formula; space group; case; method; remark; result
HfO2; Pca21; Sr on Hf's site next to a vacancy of O, in its lowest form at each charge; DFT-r2SCAN; not checked against measurements; "transition level above valence band (-1/-2) 4.14 eV; pressure coefficient of the transition level's height above the valence band (-1/-2) 10 meV/GPa; pressure coefficient of the transition level's depth below the conduction band (-1/-2) 1 meV/GPa"
amorphous oxide with a metal composition of In:Ga:Zn = 1:1:2; -; "O atom (bonded to 2 Ga and 1 Zn; 3.64 Å from the defect) at an O vacancy (charge +2; the missing O was bonded to 1 Ga and 3 Zn; nearest metals Zn at 1.7 Å, Zn at 2.4 Å, Ga at 2.4 Å, Zn at 3.0 Å and Ga at 3.3 Å)"; DFT-r2SCAN; "not checked against measurements; a learned potential made the glass; includes a lasting rearrangement of the glass; without the cell's charged background, about 0.2 eV higher per unit of positive charge; with the core hole its sign may differ"; "initial-state O 1s binding-energy shift (relative to its element's mean in the defect-free film) -0.17 eV; initial-state O 1s binding-energy shift (relative to the same atom without the defect) -0.07 eV"
SiH2Cl2* dissociation into SiH2Cl* and Cl* on Si-terminated Mo3Si(110) with 17.7 preadsorbed Mo atoms per nm²; -; periodic surface cell of 1.35 square nanometres; harmonic transition-state theory on rev-vdW-DF2; "this method missed its lab check on clean surfaces' barriers; an adsorbed state may be short-lived; it may split as it lands; may be too fast, as any rise to the separated fragments isn't counted; a reactant or product has no intact minimum; further bonds break past the saddle"; "log10 of the forward rate constant in s⁻¹ (200 °C) 12.4; log10 of the forward rate constant in s⁻¹ (300 °C) 12.5; log10 of the forward rate constant in s⁻¹ (400 °C) 12.5"
tetragonal P4mm PbZr0.5Ti0.5O3(001) ferroelectric capacitor with Pd(001) electrodes under short-circuit boundary conditions; -; 17 cation planes thick, ending in PbO, ordered alloy, fcc Pd strained to fit the film, single domain, planes counted from the interface that the polarization points away from; r2SCAN+rVV10; "not checked against measurements; an interface reacted"; "mean cation Bader charge in cation plane 13 1.40 e; mean cation Bader charge in cation plane 14 2.45 e; mean cation Bader charge in cation plane 15 1.40 e; mean cation Bader charge in cation plane 16 2.44 e; mean cation Bader charge in cation plane 17 1.02 e"
hydroxylated bixbyite Y2O3(111), with 3.1 bridging OH per nm²; -; "band of the rock of CH3 bonded to Si (the 3rd highest in wavenumber of 3 such; one mode per cell) at the reacting site after the step O-H* + SiMe3(NMe2) → O-SiMe3* + HNMe2, 1.9 nm² cell"; rev-vdW-DF2; "not checked against measurements; the product may have lower forms"; infrared intensity (per cell, field normal to the surface) 0.1 km/mol
a single Zr adatom on Cu(111); -; -; DFT-PBEsol; "the same calculation in r2SCAN+rVV10 missed its lab check on metal adatoms; functionals disagree on its spin"; adsorption energy from the free atom (negative if bound) -4.706 eV
β-Ga2O3; C2/m, monoclinic; Fe–Cl complex (Fe_Ga–Cl_O), charge +1, spin 5/2, on the O site with 3 Ga at a mean 1.91 Å and the Ga site with 6 O at a mean 2.00 Å, about C1 symmetry, nucleus: O with 3 Ga at 1.88 to 2.04 Å and 1 Fe at 2.13 Å, 2.13 Å from the atom with the most spin; DFT-HSE06; -; "isotropic ¹⁷O hyperfine coupling a -9.43 MHz; axial ¹⁷O hyperfine coupling b (A∥ = a + 2b) -2.49 MHz; quadrupole coupling eQVzz/h of ¹⁷O -2.10 MHz; field-gradient asymmetry η 0.61; net spin on the atom (in its Voronoi cell) 0.073 electrons; net s spin on the atom (in its PAW sphere) 0.006 electrons"
α-quartz SiO2(10-10) with 7.6 vicinal silanols per 100 Å²; -; etch step (*O)3SiF + HCl(g) → (*O)2SiClF + *OH (HCl breaking the Si-O back bond), lateral cell size: 1.31 nm²; HSE06-D3(BJ)//r2SCAN+rVV10 with a CCSD(T) cluster correction; not checked against measurements; "adsorption energy before reaction (negative if bound) -0.49 eV; reaction energy (from the separated reactants to the product) 0.33 eV"
amorphous In-Zn mixed oxide with a molar In-to-Zn ratio of 1:1; -; "O atom (bonded to 2 In and 2 Zn; 3.72 Å from the defect) at an O vacancy with one H 2.0 Å away (charge -1; as H on metal; the missing O was bonded to 3 In and 1 Zn; the metals nearest to the vacant site are Zn at 1.5 Å, In at 2.0 Å, In at 2.3 Å, In at 2.8 Å and In at 3.0 Å)"; DFT-r2SCAN; "such values missed their lab check; a learned potential made the glass; it may ionize in a larger cell; metals trap two of the electrons, and in HSE06 such forms are almost never as stable as charge +1; the sign means little, as η is near 1"; "quadrupole coupling C_Q of ¹⁷O -1.60 MHz; field-gradient asymmetry η 0.92"
amorphous Al2O3 between TaN(001) electrodes; -; "Ta atom (bonded to 1 O at 2.15 Å and 5 N at 2.23 to 2.82 Å; in the electrode's outer plane) in a stack"; LAK ΔSCF on r2SCAN geometries; "atoms' shifts narrowly missed their lab check; one small model of the interface; the stack has a lower, rebuilt form"; "difference of the Ta 4f binding energy from that of gaseous TaF5 (the solid's counted from the Fermi level, and the gas's from the vacuum level) -11.71 eV; core-level Ta 4f binding-energy shift (relative to the mean line inside the electrode) -0.03 eV"
layer of adsorbed methylcyclopentadienyl on Ir(100); -; periodic surface cell of 1.86 square nanometres; r2SCAN+rVV10//rev-vdW-DF2; "not checked against measurements; a forced packing, past saturation"; mean formation energy per adsorbate (3.2 per nm², against CH4(g) and H2(g)) 4.71 eV
RhCl(PF3)2 adsorbed on O-precovered Rh(211) with 7.9 O atoms per nm²; -; periodic surface cell of 1.78 square nanometres; r2SCAN+rVV10//rev-vdW-DF2; "the same calculation in rev-vdW-DF2 missed its lab check on clean surfaces; the surface itself rearranges; the layer rearranges into a higher form than its reference, and a lower one may exist; it may split as it lands; the slab's lower magnetic state isn't used"; adsorption energy (negative if bound) -3.17 eV
A-La2O3; -; O–Hf complex (O_i–Hf_La), charge +2, spin 1/2, about C1 symmetry, nucleus: La with 8 O at 2.34 to 3.03 Å, 2.77 Å from the atom with the most spin; PBEsol on HSE06 geometries; the isotropic part lacks core polarization; "isotropic ¹³⁹La hyperfine coupling a -12.3 MHz; axial ¹³⁹La hyperfine coupling b (A∥ = a + 2b) -0.81 MHz"
Mo(C6H6)2→SiH4→H2 thermal ALD of MoSi2 on Mo/Si-terminated tetragonal MoSi2 (110); -; doses: 10 Pa for 2 s then 100 Pa for 10 s then 100 Pa for 10 s, with 5 s purges; a mean-field microkinetic model on rev-vdW-DF2 (worse than guessing on published processes); "this model missed its lab check; the model has no sink for the precursor's carbon, so any that stays limits growth; no sign that the precursor is stable; the precursor may go on decomposing, so the real window may end far lower; the film may be impure"; highest temperature of the ALD window (scanned from 50 to 400 °C) 300 °C
CdTe (F-43m) with Cl on 1.56% of the Te sites (2.3×10²⁰ cm⁻³); -; periodic array of neutral dopants, at the undoped r2SCAN+rVV10 lattice, no spin-orbit coupling; LAK on r2SCAN geometries; not checked against measurements; "shift of the valence band edge on doping (aligned at the host's cores) -0.026 eV; spectral weight kept by the valence band edge 96 %; share of the valence band edge on Cl 0.1 %; shift of the conduction band edge on doping (aligned at the host's cores) -0.095 eV; spectral weight kept by the conduction band edge 94 %; share of the conduction band edge on Cl 1.0 %"
wurtzite AlN; P63mc; Ga on Al's site next to interstitial N, charge +2, spin 1/2, about C1 symmetry, nucleus: Al with 4 N at 1.83 to 2.00 Å, 2.48 Å from the atom with the most spin; DD-PBE0 on HSE06 geometries; the isotropic part lacks core polarization; "isotropic ²⁷Al hyperfine coupling a 26.6 MHz; axial ²⁷Al hyperfine coupling b (A∥ = a + 2b) 5.12 MHz"
gaseous Lu(OH)3; -; name: trihydroxolutetium; G0W0@ωB97X-D3(BJ)//ωB97X-D3(BJ); not checked against measurements; "binding energy of occupied level 1 (counted from the highest, with levels of like energy grouped) 10.6 eV; binding energy of occupied level 2 (counted from the highest, with levels of like energy grouped) 10.9 eV; binding energy of occupied level 3 (counted from the highest, with levels of like energy grouped) 11.2 eV; binding energy of occupied level 4 (counted from the highest, with levels of like energy grouped) 14.9 eV; binding energy of occupied level 5 (counted from the highest, with levels of like energy grouped) 15.1 eV; binding energy of occupied level 6 (counted from the highest, with levels of like energy grouped) 15.4 eV"
isolated Zr atom on defective free-standing ML InSe (one V_Se, upper face); -; in its most strongly bound position; r2SCAN+rVV10; -; "height above the sheet's mid-plane 0.00 Å; Bader charge of Zr 1.25 e; Hirshfeld moment of Zr 0.00 μB; net spin moment 0.0 μB; shortest Zr-In distance 2.83 Å; shortest Zr-Se distance 2.86 Å"
the gas-phase insertion W(CH3)6 + SiF2 → W(SiF2CH3)(CH3)5; -; -; transition-state theory with Eckart tunneling on ωB97M-V//ωB97X-D3(BJ) (ωB97X-V for some structures); "this method missed its lab check on rates; overstated, as the saddle lies below the reactants; may be far slower at low pressure"; "log10 of the reaction probability per collision (100 °C, high-pressure limit) -6.0; log10 of the reaction probability per collision (200 °C, high-pressure limit) -5.9; log10 of the reaction probability per collision (300 °C, high-pressure limit) -5.9; log10 of the reaction probability per collision (400 °C, high-pressure limit) -5.8"
triclinic ordered GeSe0.75S0.25; P-1, triclinic; interstitial W, ordered alloy; DFT-HSE06; "a lower state may be missing; spin-orbit coupling matters here, and is left out; less sure for a partly filled d or f shell; a charge may not be stable; this method missed its lab check"; "transition level above valence band (+1/0) 0.70 eV; transition level below conduction band (+1/0) 0.76 eV; transition level above valence band (-2/-3) 1.45 eV; transition level below conduction band (-2/-3) 0.01 eV"
hexagonal ZrB2; P6/mmm, hexagonal; interstitial Na; PBEsol on r2SCAN geometries; "not checked against measurements; may not be converged with the cell's size"; solution energy (against bulk Na) 11.55 eV
clean MgO(100) slab; -; reaction MgCl2(PEt3)2* + 2 H* (on O) → Mg vacancy holding 2 H + MgCl2(PEt3)2(g) at a top Mg atom (originally bonded to 5 O), in-plane supercell area: 1.41 nm2; ωB97M-V//r2SCAN+rVV10; "not checked against measurements; a state may be metastable; crowded by its periodic images"; desorption energy of the etch product 2.88 eV
α-Al2O3; R-3c, rhombohedral; vacancy–Hf complex (Vac_O–Hf_Al), charge -1, spin 1, about C1 symmetry, nucleus: Hf with 5 O at 2.09 to 2.40 Å, part of the defect and with the most spin; r2SCAN on HSE06 geometries; the ground state is unsure; net spin on the atom (in its Voronoi cell) 0.967 electrons
a Si dangling bond (backed by three N) with added SH near the interface of Si3N4 on the polar faces of GaN; -; 1.0 Å into the amorphous Si3N4 from interface 2, the N face, (000-1), of GaN against Si3N4; DFT-HSE06; "one site in one model; this method missed its lab check"; isotropic N-14 hyperfine coupling of the atom with the most spin (charge state +1) 28.4 MHz
diamond (C); -; Be–Al complex (Be_C–Al_C), charge 0, spin 1/2, about Cs symmetry, nucleus: C with 3 C at 1.50 to 1.51 Å and 1 Al at 1.97 Å, with the most spin; r2SCAN on HSE06 geometries; -; net spin on the atom (in its Voronoi cell) 0.309 electrons
amorphous oxide with a metal composition of In:Ga:Zn = 5:1:6; -; "O atom (bonded to 3 In; 2.62 Å from the defect) at interstitial H (charge -1; as H on metal; nearest metals In at 1.8 Å, In at 1.9 Å, In at 2.8 Å, Ga at 3.1 Å and In at 3.5 Å)"; LAK on r2SCAN geometries; "such values missed their lab check; a learned potential made the glass; usually not the lowest form at this charge; includes a lasting rearrangement of the glass"; quadrupole coupling C_Q of ¹⁷O 3.66 MHz
a single Co adatom on Mo(110) with Mn in a quarter of its top layer; -; -; DFT-PBEsol; the added element's arrangement is assumed; "distance to the nearest Mo atom (at the easiest hop's saddle) 2.26 Å; height above the clean surface's outermost atom (at the easiest hop's saddle) 1.73 Å; Bader charge (at the easiest hop's saddle) -0.31 e; magnitude of its Hirshfeld spin moment (at the easiest hop's saddle) 1.05 μB"
N_O close to the interface of the a-SiO2/a-InGaZnO4 heterostructure, model no. 2; -; 6.4 Å into the a-InGaZnO4 from interface 1; DFT-HSE06; "one site in one model; shallow levels aren't counted; includes a wider rearrangement of the stack; a more oxidized form may be more stable"; stable charge with the Fermi level at the VBM of amorphous InGaZnO4 5 e
rock-salt PbSe; -; Sn substituting for Pb, μi = μi(pure element) for every species; DFT-HSE06; not checked against measurements; "formation energy with Fermi level in mid gap 0.43 eV; most stable charge with Fermi level in mid gap 0.00 e; formation energy with Fermi level at valence band top (charge 0) 0.43 eV"
amorphous Ga-Zn mixed oxide with a molar Ga-to-Zn ratio of 2:1; -; "O atom (of a hydroxyl; neighbours Ga at 1.89 Å (which has 5 O); H at 0.963 Å; 0.96 Å from the defect) at interstitial H (charge -1; as a hydroxyl; nearest metals Ga at 2.4 Å, Zn at 2.7 Å, Ga at 2.8 Å, Ga at 3.0 Å and Ga at 3.0 Å)"; r2SCAN ΔSCF; "a learned potential made the glass; metals trap two of the electrons; without the cell's charged background, about 0.2 eV higher per unit of positive charge"; core-level O 1s binding-energy shift (relative to its element's mean in the defect-free film) 0.22 eV
amorphous InGaZnO4 of low density (5.24 g/cm³); -; "O atom (neighbours Zn at 1.81 Å (which has 3 O), Ga at 1.84 Å (4 O), In at 2.07 Å (4 O); 2.31 Å from the defect) at an O vacancy (charge +2; the missing O was bonded to 2 In and 2 Zn; nearest metals In at 2.4 Å, Zn at 2.4 Å, Zn at 2.5 Å, In at 2.7 Å and Ga at 3.4 Å), 1 eV broadening, energy scale calibrated to ZnO's measured peak"; r2SCAN with half a core hole; "not checked against measurements; a learned potential made the glass"; "peak cross-section of the O K-edge absorption (1st of 2 peaks) 1.30 Mb; peak cross-section of the O K-edge absorption (2nd of 2 peaks) 0.51 Mb"
gas-phase ion-pair formation e⁻ + SeMe(SMe) → SeMe⁻ + SMe⁺ (rearranged) + e⁻; -; -; CCSD(T)//ωB97X-D3(BJ); not checked against measurements; thermochemical threshold energy at 0 K 8.52 eV